Computed values

RPBE on r2SCAN+rVV10 geometries gives a parallel-plate capacitor of wurtzite-type AlN(0001) with both W(110) plates grounded (8 cation planes thick, bcc W strained to fit the film, abrupt single-domain model, polarized from bottom to top, with one N vacancy in the layer of cation plane 7 from the bottom, one per 42 Å², neutral cell) (remark: not checked against measurements) a VFE (uncorrected, relative to N2 at 0 K) of 4.09 eV.
LDA on r2SCAN+rVV10 geometries predicts that a shorted capacitor of wurtzite Al0.67Sc0.33N (0001) between Al(111) electrodes (8 cation planes thick, ordered alloy with zigzag chains of the rarer cation, fcc Al strained to fit the film, abrupt single-domain model, polarized from bottom to top, with one N vacancy in the layer of cation plane 2 from the bottom, one per 55 Å², neutral cell) (remark: not checked against measurements; an electrode reconstructed) has a VFE (uncorrected, relative to N2 at 0 K) of 4.49 eV.
LDA on r2SCAN+rVV10 geometries gives a shorted capacitor of wurtzite Al0.67Sc0.33N (0001) between Ir(111) electrodes (8 cation planes thick, ordered alloy with zigzag chains of the rarer cation, fcc Ir strained to fit the film, abrupt single-domain model, polarized from bottom to top, with one N vacancy in the outermost layer at the top interface, one per 55 Å², neutral cell) (remark: not checked against measurements) a VFE (uncorrected, relative to N2 at 0 K) of 2.34 eV.
PBEsol with a finer k-mesh on r2SCAN+rVV10 geometries predicts that a w-AlN(0001) parallel-plate capacitor (IrAl(110) plates, shorted, V = 0) (8 cation planes thick, CsCl-type IrAl strained to fit the film, abrupt single-domain model, polarized from bottom to top, with one N vacancy in the outermost layer at the bottom interface, one per 83 Å², neutral cell) (remark: not checked against measurements; the electrode is strained by up to 5.8%; an electrode reconstructed) has a VFE (uncorrected, relative to N2 at 0 K) of 1.96 eV.
PBEsol with a finer k-mesh on r2SCAN+rVV10 geometries gives a short-circuited Ir(111)/Hf0.5Zr0.5O2(111)/Ir(111) capacitor with the film in the ferroelectric Pca2_1 phase (6 cation planes thick, ordered alloy, fcc Ir strained to fit the film, abrupt single-domain model, polarization counted from cubic fluorite, polarized from bottom to top, with one O vacancy just above cation plane 5 from the bottom (by its place in the cubic fluorite), on a site that is fourfold in the bulk, one per 45 Å², neutral cell) (remark: not checked against measurements) a VFE (uncorrected, relative to O2 at 0 K) of 5.32 eV.